ωB97X-D3(BJ) run on exit-channel complex of the gas-phase TiI4 + GeH3 → TiI3 + GeH3I abstraction, doublet finished: Ti-I distance (bond that the reaction breaks) = 2.73 Å, Ti-I Mayer bond order (bond that the reaction breaks) = 0.60, Ge-I distance (bond that the reaction forms) = 2.54 Å, Ge-I Mayer bond order (bond that the reaction forms) = 0.87